Computed values

1. Sc$_3$As$_2$ (scandium arsenide) in Pnma, orthorhombic: r2SCAN meta-GGA (remark: the magnetic order is undecided) maximum on-site magnetic moment 0.17 μB, volume magnetization μ$_{0M}$ 0.09 T, magnitude of the spin polarization at the Fermi level 4 %, energetic preference for ferromagnetism over the lowest-lying alternative ordering 3 meV per magnetic atom